First-principles data

Compound; Symmetry; Method; Magnetic moment per atom [μ_B/atom]
TiVSi4 (titanium vanadium silicide); F222, #22; PBEsol; 0.00
Lu-Rh-Ir compound Lu2RhIr; Fm-3m, #225; LDA; 0.00
K3Na3Bi2; P-4m2; r2SCAN+rVV10; 0.00
InSi8P; R3m, #160; HSE06; 0.00
Mg2NbO2F3; Pmn21, #31; r2SCAN; 0.00
Cu4ZnTa3O12 (copper zinc tantalum oxide); R3, #146; r2SCAN+U; 0.00
Bi3Se4 (bismuth selenide); R-3m, #166; optB86b-vdW; 0.00
β-PbF2; -; r2SCAN+rVV10; 0.00
Rb2SiO3; P63/m, #176; r2SCAN; 0.00
Pt3S2; R-3m; vdW-DF-cx; 0.00
Pt4TeSe3; P3m1, #156; vdW-DF3-opt2; 0.00
Sc4Ga4Ti7GeNb4Sb4O48; Cm, #8; r2SCAN; 0.00
body-centered cubic Hg; -; r2SCAN; 0.00
MgAlSiP3; C222, #21; r2SCAN; 0.00
CdInPS; Pmn21, #31; r2SCAN; 0.00
Ba-Hg compound Ba2Hg; I4/mmm, #139; PBEsol; 0.00
Li-Pa-Os-Sn compound LiPa2Os4Sn; P4/mmm, #123; r2SCAN; 0.00
Zn3HfTi2N6 (zinc hafnium titanium nitride); P3m1, #156; PBEsol; 0.00
Ra2LuNbO6; Fm-3m; PBE0; 0.00
InGaP2 (indium gallium phosphide); Pna21, #33; r2SCAN; 0.00
LaGa(BO3)2; R-3; r2SCAN; 0.00
NaBi4Mg2O4F9; Cc, #9; HSE06; 0.00
VCr3SiB4; Imm2, #44; r2SCAN; 0.00
Cu3Se4 (copper selenide); Amm2, #38; r2SCAN; 0.00
Co-In compound Co5In11; P2/m, #10; r2SCAN; 0.25
Lu6C2O2N; C2/m, #12; r2SCAN; 0.00
CsSbO3; Fd-3m; r2SCAN; 0.00
KSc(CN2)2; Pbcn; r2SCAN; 0.00
Ba2HgTaO6; Fm-3m; r2SCAN; 0.00
CdAlSbTe; Cc; r2SCAN+rVV10; 0.00
Cu2WO4 (copper tungsten oxide); Fd-3m, #227; PBEsol; 0.00
Cr2Ti2O7 (chromium titanium oxide); P-1, #2; HSEsol; 0.00